{"compound": "Co₄Ni₃Pt₃Cu₂", "space_group": "I4/mmm", "method": "PET-OMat-S (machine-learned potential)", "ΔEf [eV atom⁻¹]": -0.1}